Calculations on SrBiO3 in P21/c with HSE yield a calculated lowest direct bandgap of 2.02 eV.
Calculations on Li5FeN3 in Cc, No. 9 with r²SCAN yield a largest site-resolved magnetic moment of 2.64 Bohr magnetons, a magnetization of 0.00 T and an energetic preference for ferromagnetism over the lowest-lying alternative ordering of -144 meV per magnetic atom.